When a Ta atom (bonded to 6 N at 2.14 to 2.32 Å and 1 Ta at 2.75 Å; 2.3 Å into the electrode from the electrode's outer plane) in a stack of amorphous HfO2 between TaN(001) electrodes with 4.8 more O per nm² is calculated with r2SCAN ΔSCF (remark: atoms' shifts narrowly missed their lab check; one small model of the interface; the stack has a lower, rebuilt form), the Ta 4f binding-energy shift from gaseous TaF5 (Fermi-level reference for the solid, vacuum-level reference for the gas) is -11.94 eV and the ΔEB(Ta 4f) relative to the mean line inside the electrode is -0.08 eV.
We ran r2SCAN ΔSCF on a Ta atom (bonded to 6 N at 2.15 to 2.27 Å; 4.4 Å into the electrode from the electrode's outer plane) in a stack of amorphous Al2O3 sandwiched between TaN(001) electrodes with 4.8 additional O atoms/nm² (remark: atoms' shifts narrowly missed their lab check; one small model of the interface; the stack has a lower, rebuilt form) and found that its Ta 4f binding-energy shift from gaseous TaF5 (Fermi-level reference for the solid, vacuum-level reference for the gas) is -11.69 eV and its ΔEB(Ta 4f) relative to the mean line inside the electrode is 0.05 eV.